DFT results

hydroxylated monoclinic HfO2(-111), with 2.3 terminal OH, 2.3 bridging OH and 2.3 H2O per nm², C atom (bonded to O and 2 C; one of 2 alike) of intact adsorbed acetylacetone (enol), coverage 0.76 per nm² by r2SCAN ΔSCF on r2SCAN+rVV10 geometries (remark: not checked against measurements; at best metastable, as a reacted form is lower; less sure, as electrons probably drifted into a level that the hole pulls down) => C 1s XPS chemical shift vs. C bonded to O and 2 C in gaseous acetylacetone, C–O 1.25 Å, C–C 1.43–1.50 Å -0.09 eV, final-state (screening) part of the C 1s shift (relative to C bonded to O and 2 C in gaseous Hacac, C-O 1.25 Å, C-C 1.43 to 1.50 Å) -1.45 eV
wurtzite GaN in P63mc, Au on Ga's site, charge 0, spin 1, about Cs symmetry, nucleus: N with 3 Ga at 1.88 to 1.93 Å and 1 Au at 2.12 Å, 2.12 Å from the atom with the most spin, mean of 2 alike by r2SCAN on HSE06 geometries (remark: the ground state is unsure) => C_Q(¹⁴N) 0.88 MHz, net spin within the atom's Voronoi cell 0.165 electrons
borosilicate glass with a 4:15 molar ratio of boron to silicon (model composition Si₃₀B₈O₇₂), one N2 molecule by r2SCAN on r2SCAN+rVV10 geometries (remark: not checked against measurements; the glass is a bond-switching model) => median permeation barrier over 5 cells (highest point on the lowest-barrier path through the glass, relative to the free gas) 0.96 eV, energy barrier for diffusion along the easiest path through the glass (highest point minus lowest-energy site, median of 5 supercells) 1.07 eV
heavily germanium-doped BP (F-43m, 2.7×10²¹ dopant atoms/cm³ on 6.25% of the phosphorus sites), regularly spaced neutral dopants, constrained to the pristine r2SCAN cell, no SO coupling by r²SCAN (remark: the same calculation in HSE06 missed its lab check) => plasma effective mass of holes (undoped host, rigid bands, same carrier density) 0.446 m0, bare plasma frequency ω_p of the pristine host under rigid-band p-type doping to the same carrier density 2.88 eV
a-InZnO (In:Zn = 1:1), O atom (neighbours In at 2.11 Å (which has 5 O), In at 2.12 Å (6 O), In at 2.15 Å (4 O); 2.46 Å from the defect) at interstitial H (charge -1; as H on metal; nearest metals In at 1.9 Å, In at 2.0 Å, In at 2.6 Å, In at 3.2 Å and In at 3.5 Å) by r2SCAN ΔSCF (remark: not checked against measurements; a learned potential made the glass; usually not the lowest form at this charge; without the cell's charged background, about 0.2 eV higher per unit of positive charge) => core-electron binding energy shift ΔCEBE of O 1s from the O mean in the defect-free film -0.42 eV
cadmium(II) telluride, Bᵢ defect, in the most stable geometry along its diffusion pathway by r²SCAN (remark: not checked against measurements) => lowest principal value of the elastic dipole tensor for q = +3, E_F = E_VBM (positive = expansive) 15.1 eV, middle eigenvalue of the elastic dipole tensor, charge state +3, E_F at the valence band maximum (positive for lattice expansion) 15.1 eV, maximum eigenvalue of the elastic dipole tensor P_ij for q = +3 and E_F = E_VBM (positive = expansive) 16.9 eV
zirconium mononitride in Fm3̄m, cubic, uniaxial tension along [111] superimposed on a constant hydrostatic tensile stress of 2 GPa, other stress components relaxed, stress and strain relative to the hydrostatic state by r²SCAN (remark: past the first instability in r2SCAN) => enthalpy change ΔH at a tensile strain of 50% 2180.1 meV per atom
reaction in which aqueous acid, as H₃O⁺, hydrolyzes the Zr–N bond of a ZrF₃-NH₂ cluster mimicking an oxidized zirconium nitride surface, 3 extra explicit H2O, [etchant] = 1 M, hydrolysis pathway by ωB97M-V/SMD//B3LYP-D4 (remark: this method missed its lab check; the metal has fewer neighbors than in many solids, so may react far more easily than its film; the metal may hold too few waters; ωB97M-V's barriers on metals are below measured ones) => gas-phase electronic component of the free-energy barrier at 25 °C 41.7 kJ/mol, continuum solvation contribution to the Gibbs energy of activation at 25 °C 7.8 kJ/mol, zero-point energy contribution to the Gibbs free energy of activation at 25 °C -5.4 kJ/mol, ΔH_therm contribution to ΔG‡(25 °C) 1.2 kJ/mol, −TΔS‡ at 25 °C -2.9 kJ/mol
amorphous In-Zn oxide (In:Zn = 5:1), O atom (bonded to 3 In; 3.88 Å from the defect) at an O vacancy holding one H (charge -1; as H on metal; the missing O was bonded to 4 In; nearest metals In at 2.0 Å, In at 2.2 Å, In at 2.3 Å, In at 2.4 Å and Zn at 3.3 Å) by HSE06 on r2SCAN geometries (remark: such values missed their lab check; a learned potential made the glass; it may ionize in a larger cell; metals trap two of the electrons, and in HSE06 such forms are almost never as stable as charge +1) => ¹⁷O C_Q 5.45 MHz
cassiterite (stannic oxide), Ga_Sn defect, in the q = +1 charge state by HSE06 => gallium–oxygen distance for the 2 closest oxygen neighbors 1.86 angstrom, force constant k of the Ga–O stretch (2 nearest O atoms) 10.3 eV/Å², separation between gallium and its 3rd closest neighbouring oxygen atom 1.98 angstrom, Ga–O bond-stretching force constant k (3rd closest O atom) 6.2 eV/Å², d(Ga–O) for the 4th nearest O atom 1.99 angstrom, spring constant along the line from gallium to the 4th closest oxygen atom 3.4 eV/Å²
gallium(III) arsenide, Ga_As-Te_As associate, most stable geometry for each charge state by r²SCAN => lowest principal value of the elastic dipole tensor for q = -1, E_F = E_VBM (positive = expansive) 7.7 eV, middle eigenvalue of the elastic dipole tensor, charge state -1, E_F at the valence band maximum (positive for lattice expansion) 7.9 eV, maximum eigenvalue of the elastic dipole tensor P_ij for q = -1 and E_F = E_VBM (positive = expansive) 8.1 eV
the reaction AlH3(N(CH3)3)* → AlH2(N(CH3)3)* + H* on Al-terminated RuAl(100) precovered with 1.9 chd per nm², 1.61 nm² cell, chd: 1,3-cyclohexadiene by rev-vdW-DF2 => TS Al···H distance (bond cleavage) 3.78 angstrom, magnitude of the imaginary frequency at the transition state in the rigid-slab approximation 161 cm^-1, net QTAIM charge on the adsorbate in the transition state -0.59 e, ZPE correction to the forward barrier -0.09 eV
bare Cu₂O(111) surface, reaction Cu* + HCl(g) + 2 PMe3(g) → Cu vacancy holding 1 H + CuCl(PMe3)2(g) at a top Cu atom (originally bonded to 1 O), 1.24 nm² slab cell by r2SCAN+rVV10 (remark: not checked against measurements; its electronic state is in doubt) => overall ΔE per removed atom -1.93 eV
Cr/Ni(100) (single adatom) by RPBE (remark: the same calculation in r2SCAN+rVV10 missed its lab check on barriers) => adatom migration barrier for hopping in the most favorable direction 0.424 eV
polar orthorhombic (Pca21) HfO2 with In on 6.25% of the cation sites and compensating vacancies on 1.56% of the O sites, (111) film at 0% biaxial strain, one quasi-random Hf30In2O63 cell, uniform polarization reversal with oxygen crossing the cation planes, through Pbcm by r²SCAN (remark: the same calculation in r2SCAN+rVV10 missed its lab check; real films switch at far lower fields) => intrinsic coercive field from max. dE/dP along the path, forward switching 20.6 MV/cm, E_c,int from the path's maximum slope, backward direction 19.6 MV/cm
elementary step CHCHCCHCHCHC* → CHCCHCHCHC* + CH* over (Ni,Si)-terminated NiSi(010) indexed with b < a < c by rev-vdW-DF2 (remark: the barrier may be too low, as DFT didn't follow the whole path) => carbon–carbon distance in the transition structure (bond being broken) 2.23 angstrom, magnitude of the imaginary frequency at the transition state in the rigid-slab approximation 127 cm^-1, net QTAIM charge on the adsorbate in the transition state -3.80 e, ZPE correction to the forward barrier -0.08 eV